Computed values

Formula & System & Functional & Remark & Harmonic wavenumber [cm^-1] \\
\hline
(101) surface of α-cristobalite SiO$_{2}$ with 4.9 Q³ silanols/nm² & band of the antisymmetric Mo-Cl stretch of Cl bonded to Mo (the higher in wavenumber of 2 such; one mode per cell) at the reacting site before the step O-MoCl4* + AlMe3 → O-MoMeCl3* + AlMe2Cl (earlier: MoCl5 binds at O-H and loses Cl as HCl), 1.6 nm² supercell & r²SCAN+rVV10 & such values missed their lab check in r2SCAN+rVV10 & 434 \\